First-principles data

* ordered Hf0.5Zr0.5O2 (space group Pc), tungsten on the hafnium site complexed with nitrogen on the oxygen site (W_Hf–N_O), polar orthorhombic phase, Hf and Zr in alternate (001) planes, charge -1, spin 1, on the O site with 2 Hf and 2 Zr at a mean 2.19 Å, about C1 symmetry, nucleus: Zr with 7 O at 2.04 to 2.25 Å, 3.44 Å from the atom with the most spin: r2SCAN on HSE06 geometries (remark: not checked against measurements) ⁹¹Zr nuclear quadrupole coupling constant (NQCC) 18.4 MHz
* baddeleyite (zirconia), tantalum on the zirconium site complexed with scandium on the zirconium site (Ta_Zr–Sc_Zr), charge -1, spin 1/2, about C1 symmetry, nucleus: Zr with 7 O at 2.05 to 2.28 Å, 3.45 Å from the atom with the most spin: DD-PBE0 on HSE06 geometries (remark: not checked against measurements) ⁹¹Zr nuclear quadrupole coupling constant (NQCC) -23.1 MHz